Computed values

formula, space group, case, functional, lattice parameter along the a axis [Å], lattice constant c [Å], ρ [g/cm³], mean nearest-neighbour (NN) spacing [Å], shortest O–X distance (X in the first shell) [Å], maximum first-shell bond length around oxygen [Å], lab value
tetragonal MnO, I4̄m2, +0.75% equibiaxial strain in (001), LDA, 3.295, 4.175, 5.199, 1.950, 1.950, 1.950, "unstrained MnO (Fm-3m): density = 5.39 g/cm³ (single crystal, 298 K)"